Simulation summary

The recoil ejection of TiO from the surface of TiN(100) with 2 O substituted for each N at 5.6 per nm², from the bare surface (one trajectory at a recoil energy of 13.95 eV, collective outward-normal kick to TiO including bridging ligands, 3 Ti-N, 2 Ti-O and 1 O-Ti surface bonds, Ti 1.77 Å below the highest atom, 0.71 nm² cell, 0 K) was studied in r²SCAN molecular dynamics, where its backward pull on the TiO unit 8.33 fs into the trajectory equals 4.35 eV/Å, its backward pull on the TiO unit 17.35 fs into the trajectory equals 4.96 eV/Å, its backward pull on the TiO unit 27.28 fs into the trajectory equals 4.06 eV/Å, its backward pull on the TiO unit 38.16 fs into the trajectory equals 2.63 eV/Å, its backward pull on the TiO unit 49.65 fs into the trajectory equals 1.50 eV/Å and its backward pull on the TiO unit 62.89 fs into the trajectory equals 1.05 eV/Å.